First-principles data

[a collision-limit estimate on ωB97M(2)//PBE0-D3(BJ)] gas-phase reaction Sc(tBu)Cl2 → ScCl2 + tBu (remark: not checked against measurements): upper-limit estimate of log10(k∞ / s⁻¹) at T = 200 °C = -8.9, upper-limit estimate of log10(k∞ / s⁻¹) at T = 300 °C = -4.0, upper-limit estimate of log10(k∞ / s⁻¹) at T = 400 °C = -0.6
[HSE06] HfSiO4 (I41/amd), vacancy of O next to interstitial H, charge -2, spin 1/2, about C1 symmetry, nucleus: Hf with 1 H at 2.02 Å and 7 O at 2.09 to 2.33 Å, 3.13 Å from the atom with the most spin: ∫(ρ↑ − ρ↓) dV over the atom's Voronoi cell = 0.176 electrons, spin-up minus spin-down s occupation in the atom's PAW sphere = 0.003 electrons, p-orbital spin population in the atom's PAW sphere = 0.004 electrons, integrated d spin density inside the atomic PAW sphere = 0.147 electrons
[ωB97M-V//ωB97X-D3(BJ)] the gas-phase dissociative electron attachment e⁻ + HfCl3(NSi2H6) → HfCl3⁻ + NSi2H6 (remark: not checked against measurements): thermochemical threshold at 0 K = 3.68 eV
[r2SCAN] amorphous In₂O₃ (a-In₂O₃), O atom (bonded to 4 In; 3.09 Å from the defect) at an O vacancy holding one H (charge -1; as H on metal; the missing O was bonded to 3 In; nearest metals In at 1.8 Å, In at 1.9 Å, In at 2.2 Å, In at 3.5 Å and In at 3.5 Å) (remark: not checked against measurements; a learned potential made the glass; it may ionize in a larger cell; metals trap two of the electrons, and in HSE06 such forms are almost never as stable as charge +1; without the cell's charged background, about 0.2 eV higher per unit of positive charge; with the core hole its sign may differ): O 1s binding energy shift without final-state effects, relative to the O average in the defect-free film = 0.21 eV, ΔEB(O 1s, initial state) with respect to the same site in the defect-free cell = 0.14 eV
[r2SCAN+rVV10] hydroxylated monoclinic HfO₂ (001) slab, 7.6 bridging OH per nm², A = 1.05 nm² per surface cell: valence band edge of the slab, referenced to the vacuum level = -7.09 eV, absolute conduction band edge energy of the slab (vacuum scale) = -2.26 eV
[PBEsol on rescaled r2SCAN geometries] Pd (Fm3̄m, cubic), point defect Clᵢ, most stable position, Cl coordination: 6 Pd, Cl source: Cl₂(g) (remark: not checked against measurements; run without spin, though r2SCAN would give the crystal moments): dissolution energy neglecting zero-point vibrations = 3.32 eV, energy of dissolution (r2SCAN ZPVE included) = 3.36 eV
[HSE06] InGaZnO₄ (P2/m, monoclinic), Ga_Zn-Oᵢ pair, ordered cation distribution, stable (not metastable) configuration for each charge state (remark: not checked against measurements): trace of the relaxation volume tensor for q = -1, EF at the VBM = 9.5 Å³, Ω_rel for q = -1 with EF at the conduction-band minimum = 5.8 Å³, change in formation energy per unit tensile biaxial strain in the (001) plane for charge state -1 with the Fermi level at the valence band maximum = -279 meV/%, dE^f/dε under [100] uniaxial tension, charge state -1, EF = EV = -76 meV/%
[transition-state theory on optB88-vdW//r2SCAN+rVV10] bare TiN(100), reaction Mo(PhEt)2 → Mo(PhEt)* + PhEt* (Mo(PhEt)2 = bis(ethylbenzene)molybdenum) at a full inhibitor layer of bis(dimethylamino)dimethylsilane (bound by SiMe2(NMe2)2 → SiC4H12N* + C2H6N*; 1.1 per nm²), less one molecule per cell,, 1.78 nm² cell, gas at 10 Pa (remark: not checked against measurements; a by-product's leaving isn't counted; a structure isn't fully relaxed; from a constrained structure, not a true saddle; with estimated vibrations): log10 of the net rate per site in s⁻¹ at 150 °C, for this reaction in the absence of competing ones = 4.2, log10 of the net rate per site in s⁻¹ at 250 °C, for this reaction in the absence of competing ones = 4.1, log10 of the net rate per site in s⁻¹ at 350 °C, for this reaction in the absence of competing ones = 4.1
[r2SCAN+rVV10] wurtzite GaN with Sc on 50% of the cation sites, (0001) film at -2% biaxial strain, one quasi-random Ga24Sc24N48 cell, uniform polarization reversal through the layered hexagonal structure: spontaneous polarisation along c, taken as half the switched charge = 114.6 μC cm⁻², mean anion travel with respect to the cation sublattice = 1.200 Å, average dynamical charge per anion along the switching path = -2.98 e
[rev-vdW-DF2] TiCpCl adsorbed on Si-terminated C54-TiSi2(111) (remark: this method missed its lab check): E_form using solid Ti and CH₄, HCl and H₂ gases as references = 2.21 eV
[HSE06] Si dangling bond (backed by two Si and one O) with added H near the interface of HfO2/SiO2 on Si(001), interface 1 (SiO₂ on the upper Si(001) face), 0.6 Å into the Si (remark: one site in one model; a lower structure may be missing; this method missed its lab check): energy of the passivation reaction with respect to free H₂ molecules, for a Fermi level at the center of the Si bandgap (negative values exothermic) = -1.26 eV
[transition-state theory on rev-vdW-DF2//r2SCAN+rVV10] clean (111) facet of Ir, tricarbonyl(trimethylenemethane)ruthenium adsorbed, slab cell with a surface area of 1.02 nm² (remark: this method missed its lab check on desorption; the adsorbed molecule has a nearly broken bond): molecular desorption activation energy from the local Arrhenius slope at 250 °C = 2.95 eV, log10 of the molecular desorption rate constant in s⁻¹ at 150 °C = -16.5, log10 of the molecular desorption rate constant in s⁻¹ at 250 °C = -9.7, log10 of the molecular desorption rate constant in s⁻¹ at 350 °C = -5.2, log10 of the molecular desorption rate constant in s⁻¹ at 450 °C = -1.9